{"compound": "MgV2F6", "space_group": "C2/m", "system": "temperature: 300", "method": "Boltzmann equation in the hybrid HSE06", "mean relative phonon linewidth at 300 K (HSE06) [%]": 1.4, "relative coherence contribution to the lattice thermal conductivity at 300 K (BTE, HSE06) [%]": 2.71}